At the HSE06 level, HfCrPt4 (space group No. 47) (on the lattice of HfMoPt4) shows an average DOS within approximately ±0.2 eV of the Fermi level of 0.427 states/eV per atom, a spin polarization near the Fermi level of 9.02 % and a largest local spin magnetic moment μ_spin of 3.598 Bohr magnetons.
At the r²SCAN level, Ti5Ir (space group No. 65) shows a crystallographic density Dx of 7.378 g/cm^3, a mean nearest-neighbour distance of 2.688 angstrom, a cell length a of 4.495 angstrom, a unit-cell edge length b of 13.97 angstrom, a c of 3.093 angstrom and a mean distance between the Ti site and its first-shell neighbors of 2.892 angstrom.
According to r²SCAN, Rh2PtNiAl4 (space group R-3m) (+4.5% shear strain between [1-100] and [0001]) has an average DOS within approximately ±0.2 eV of the Fermi level of 0.467 states/eV per atom, a strain-induced change in total energy of 0.583 meV atom⁻¹ and a σ_shear of 0.618 GPa.
At the MACE-MPA-0+D3(BJ) (machine-learned potential) level, CuAgSe4O10 (space group P-1) shows a lowest Γ-point phonon frequency excluding acoustic modes (imaginary reported as negative) of 44.36 1/cm.
At the HSEsol level, MgAg5 (space group No. 189) shows an average DOS within approximately ±0.2 eV of the Fermi level of 0.246 states/eV per atom.
At the r²SCAN level, Ti4HfRu (space group No. 123) shows a V/N of 17 Å³ per atom.
According to HSE06, AlSb (space group P63/mmc) (-1% biaxial strain in the (0001) plane) has a calculated band-gap energy of 0.0 eV. Measurements on unstrained AlSb (phase not stated) find a band gap of 1.6 eV (indirect, conduction minimum at X).
At the r²SCAN level, TaAg2Cu3 (space group P4mm) shows a V/N of 14 Å³ per atom.
At the HSE06 level, CdZnSeTe (space group No. 156) (-3% biaxial strain in the (0001) plane) shows a V/N of 28 Å³ per atom.
At the evGW0@r2SCAN level, Ga2AlSb2As (space group No. 44) shows a calculated band-gap energy of 1.4 eV.
According to PBEsol, Ba2Sb (space group No. 225) has an E_f of -0.9 eV per atom.
According to LDA, CaCuSb (space group No. 129) has an average DOS within approximately ±0.4 eV of the Fermi level of 0.176 states/eV per atom.
At the HSE06 level, Sr2HgGe (space group No. 139) shows a V/N of 30 Å³ per atom.
At the PBEsol level, LaMoN3 (space group Ama2) shows a lowest Γ-point phonon frequency excluding acoustic modes (imaginary reported as negative) of 69.53 1/cm.
At the rVV10 level, Nb4C2SeSTe2 (space group No. 8) shows a V/N of 19 Å³ per atom.
At the Stillinger-Weber (force field) level, Cd3Hg2S4Te (space group No. 44) (-1.5% biaxial strain in the (100) plane) shows a V/N of 26 Å³ per atom.
At the HSE06 level, Ra3Sr3Te2O4 (space group No. 2) shows a calculated band-gap energy of 2.5 eV.
At the r²SCAN level, Ag2Se (space group Cmcm) shows a crystallographic density Dx of 8.478 g/cm^3, a mean nearest-neighbour distance of 2.848 angstrom, a cell length a of 3.980 angstrom, a unit-cell edge length b of 13.65 angstrom, a c of 4.252 angstrom and a d_min(Ag–any atom) of 2.798 angstrom. Experimentally, Ag2Se (P212121) has a density of 8 g/cm³.
According to PBEsol, YInCu2O4 (space group No. 164) (1 + 1 superlattice) has a Debye temperature (elastic) of 338.9 K.
At the PBEsol level, LiO (space group No. 131) (remark: doubtful) shows an average Fermi velocity of 2.809 10⁵ m/s and a basal-plane Drude plasma energy ħω_p of 1.521 eV.
According to r2SCAN-L, Mg2Ir2Al (space group No. 71) (remark: doubtful: it includes the strain energy of another functional's geometry) has an E_f of -0.6 eV per atom.
According to SevenNet-0 (machine-learned potential), TiAuAl2 (space group No. 123) has an elastic constant C44 of 31.90 GPa, a VRH Poisson's ratio of 0.383, a polycrystalline P-wave velocity of 4.801 km s⁻¹, a speed of sound (shear waves, polycrystal) of 2.091 km s⁻¹ and a Debye temperature (elastic) of 277.6 K.
According to r²SCAN, Ta5Ru (space group No. 123) has an E_f of -0.2 eV per atom.
At the r²SCAN level, CaLa2Mg (space group No. 99) (on the lattice of CaLa2Zn) shows a bulk resistivity × MFP, basal plane of 14.26 10⁻¹⁶ Ω m² and a ρλ figure of merit for c-axis transport of 17.76 10⁻¹⁶ Ω m².
According to PET-MAD-S 1.6 (machine-learned potential), CaSnTe2 (space group No. 123) has a G_VRH of 24.59 GPa, a Hill Young's modulus EH of 61.59 GPa, an elastic constant C11 of 73.35 GPa, an elastic constant C12 of 39.48 GPa, an elastic constant C13 of 11.29 GPa and an elastic constant C33 of 102.8 GPa.
At the r²SCAN level, Cd3HgZn2TeSe5 (space group Cm) shows a calculated band-gap energy of 0.7 eV.
According to PBEsol, ScZrZn4Ga2 (space group No. 187) (remark: without LO-TO splitting) has a highest-frequency Γ mode without LO–TO splitting of 229 1/cm.
According to HSE06, Ca3Ir2Au (space group No. 123) has an E_f of -0.3 eV per atom.
According to PET-OMat-S (machine-learned potential), ScY2N3 (space group No. 71) (remark: without LO-TO splitting) has a highest-frequency Γ mode without LO–TO splitting of 513 1/cm.
According to LDA, KSnFI2 (space group No. 11) (-3% biaxial strain in the (001) plane) has a V/N of 29 Å³ per atom.
At the r²SCAN level, vacancy-ordered double perovskite Rb2TiCl6 shows a crystallographic density Dx of 2.861 g/cm^3, a mean nearest-neighbour distance of 2.615 angstrom, a cell length a of 10.01 angstrom and a ⟨dNN⟩ (Ti site, 6-fold coordination) of 2.351 angstrom. Experiment gives it a density of 2.92 g/cm³ (298 K) and a = 9.94 Å (K2PtCl6 type (J1_1)).
According to MACE-MPA-0+D3(BJ) (machine-learned potential), Ca3MgO4 (space group No. 65) (+1.6% uniaxial strain along [001], other dimensions held) has a strain-induced change in total energy of 2.174 meV atom⁻¹ and a σ_uniaxial (tensile > 0) of 3.354 GPa.